Computed values

t-zirconium oxide, (100) surface, 9.1 Å film by vdW-DF -> CBM depth below vacuum 2.44 eV; vs expt.: ZrO2 (phase not stated): electron affinity 2.4 eV
wurtzite aluminium antimonide, (11-20) surface, 4.4 Å film by PBE+D3(BJ) -> CBM depth below vacuum 3.76 eV; vs expt.: AlSb (zincblende, F-43m): electron affinity 3.65 eV
LiP5 (Pna2_1, No. 33), (100) surface, 10.5 Å film by HSE06@PBE -> CBM depth below vacuum 3.57 eV
SnAlSrH (P3m1, No. 156), (11-20) surface, 8.9 Å film by SCAN -> CBM depth below vacuum 3.48 eV
sphalerite-type cadmium(II) telluride, (110) surface, 9.4 Å film by GGA-PBE -> CBM depth below vacuum 3.95 eV; vs expt.: CdTe (zinc blende, F-43m): electron affinity 4.28 eV (300 K)
tetragonal germanium oxide, (101) surface, 9.6 Å film by GGA-PBEsol -> CBM depth below vacuum 6.20 eV
dicalcium germanide (Pnma, No. 62), (010) surface, 7.2 Å film by HSE -> CBM depth below vacuum 3.00 eV
MoS2, neutral Mo vacancy in a sheet, 36-atom cell by HSE -> CBM depth below vacuum 5.45 eV
Sn2SSe3 (Pc, No. 7), sheet, 2 layers by HSE06@PBE (remark: doubtful) -> CBM depth below vacuum 4.95 eV
AlGa2P3 (I-4m2, No. 119), (100) surface, 7.7 Å film by PBE+D3 -> CBM depth below vacuum 4.14 eV
HfSnS4 (C2/m), sheet, 1 layer by GGA-PBEsol -> CBM depth below vacuum 6.44 eV
WSSe, sheet by GGA-PBEsol (remark: doubtful) -> CBM depth below vacuum 3.29 eV